Computed values

A (112̄1) slab of hexagonal CaPd₅ in P6/mmm was studied in DFT (r2SCAN), where its γ_surf equals 1.4 J/m^2.